Computed values

monoclinic GeSi₃C₃Sn (space group No. 8) / GGA-PBEsol / unit-cell parameter a: 6.787 Å / b: 6.881 Å / length of lattice vector c: 5.757 Å / mass density: 4.677 g cm⁻³ / average nearest-neighbor distance: 1.999 Å / lattice angle β of the conventional cell: 124.6 deg